Computed values

At the MACE-MPA-0 (machine-learned potential) level, orthorhombic TaNb<sub>2</sub>Co<sub>2</sub>Mo in Cmmm shows a lowest Γ-point phonon frequency excluding acoustic modes (imaginary reported as negative) of 58.32 cm-1.
According to GGA-PBEsol, LuMoN3 in Ama2 has a conduction-band effective mass of 1.00 m_e.
According to HSE, orthorhombic La<sub>2</sub>MnCoSi<sub>6</sub> in Amm2 (under biaxial strain of -0.75% in the (001) plane) has a computed electronic band gap of 0.0 eV.
At the GGA-PBEsol level, tetragonal CrAg<sub>8</sub> in I4/mmm shows a DOS within ~0.2 eV of E<sub>F</sub> of 0.307 states/eV per atom, a spin polarisation near the Fermi level of -10.04 % and a maximum atom-resolved spin moment of 3.870 μ_B.
At the r²SCAN level, trigonal CaMg<sub>2</sub>PAs in P3m1 shows a harmonic average of the effective mass of holes over crystal directions of 0.351 m_e.
According to AM05, orthorhombic Li<sub>2</sub>SrGeSe<sub>2</sub>S<sub>2</sub> in Fmm2 has a harmonic average of the effective mass of holes over crystal directions of 0.716 m_e.
At the MS-B86bl level, ScZrRuCo in F-43m (remark: doubtful: a missing or small moment may come from starting with too little spin, or none) shows a DOS within ~0.2 eV of E<sub>F</sub> of 0.460 states/eV per atom and a mean Fermi speed of 3.280 10⁵ m/s.
At the SCAN level, tetragonal SrAlPt<sub>2</sub>Sn in I-4m2 shows an atomic volume of 21 Å3/atom.
According to HSEsol, hexagonal SiGe in P-6m2 has a computed electronic band gap of 0.8 eV. In the lab, Si0.5Ge0.5 (alloy, amorphous) shows an optical gap of 1.45 eV (film, hydrogenated a-Si,Ge:H, about 50 at.% Ge, glow discharge, Tauc plot).
At the GGA-PBEsol level, rhombohedral KTaF<sub>6</sub> in R-3m (remark: doubtful: two programs disagree under PBEsol) shows a VRH Poisson's ratio of 0.367, a transverse elastic wave velocity in the polycrystal of 1.017 km/s and an elastic-constant Debye temperature T<sub>D</sub> of 135.1 K.
At the evGW@r2SCAN level, monoclinic BaSr<sub>3</sub>Mg<sub>2</sub>P<sub>4</sub> in Cm shows a computed minimum vertical band gap of 2.238 eV.
According to GGA-PBEsol, BaBeSbH in P3m1 (on the lattice of SrBeSbH) (remark: without LO-TO splitting) has a highest phonon wavenumber at q = 0 (without LO–TO splitting) of 1514 cm-1.
According to r2SCAN+SOC, rocksalt HfN (uniaxial strain ∥ [111]: +0.8%) has a ρλ figure of merit for basal-plane transport of 6.779 10⁻¹⁶ Ω m², a ρ<sub>0λ</sub> along c of 6.808 10⁻¹⁶ Ω m², an energy relative to the unstrained structure of 0.698 meV/atom and a uniaxial stress (tension positive) of 2.484 GPa.
According to PET-OMat-S (machine-learned potential), tetragonal ZrPt<sub>2</sub>Ni in P4/mmm has a largest normal-mode wavenumber at the simulation cell's Brillouin-zone center of 212.2 cm-1.
According to SevenNet-0 (machine-learned potential), tetragonal Mg<sub>3</sub>Sc<sub>4</sub>Cu in P4/mmm (remark: doubtful: it relaxed to a cell whose proportions differ from the given one's by over 8%) has a second-order elastic constant C<sub>44</sub> of 24.84 GPa, a VRH Poisson's ratio of 0.381, a polycrystalline longitudinal elastic wave velocity v<sub>l</sub> of 5.200 km/s, a transverse elastic wave velocity in the polycrystal of 2.279 km/s and an elastic-constant Debye temperature T<sub>D</sub> of 274.7 K.
At the r²SCAN level, cubic AuSnSb in F-43m shows a unit cell dimension a of 6.790 Å, a density of 9.281 g/cm3, a mean NN distance of 2.940 Å and a mean bond length at the Au site for 8-fold coordination of 2.940 Å.
At the r²SCAN level, Ba2ScO3Cl in P4/nmm shows a density of 5.095 g/cm3, a mean NN distance of 2.380 Å, a unit cell dimension a of 4.201 Å, a unit-cell edge length c of 14.89 Å and an average Sc-site bond length (5 nearest neighbors) of 2.092 Å.
According to GGA-PBEsol, orthorhombic TiNb<sub>2</sub>MoN<sub>4</sub> in Pmm2 has a computed electronic band gap of 0.0 eV.
According to HISS, hexagonal Ni<sub>2</sub>Te in P6<sub>3</sub>/mmc has a DOS within ~0.2 eV of E<sub>F</sub> of 0.542 states/eV per atom.
According to r2SCAN+SOC, rhombohedral Zr<sub>2</sub>GeC in R3m has a DOS within ~0.2 eV of E<sub>F</sub> of 0.436 states/eV per atom and a mean Fermi speed of 5.342 10⁵ m/s.
According to PET-OMat-S (machine-learned potential), MoP2 in C2/m has an atomic volume of 15 Å3/atom.
According to vdW-DF-C09, Mg2NF in I41/amd (at 5 GPa) has a computed electronic band gap of 2.2 eV.
According to r²SCAN, trigonal BaTiTa<sub>2</sub>O<sub>8</sub> in P-3m1 has a conduction-band effective mass of 1.44 m_e.
According to GGA-PBEsol, orthorhombic TaRuNiCu in Pmmm (remark: without LO-TO splitting) has a highest phonon wavenumber at q = 0 (without LO–TO splitting) of 262 cm-1.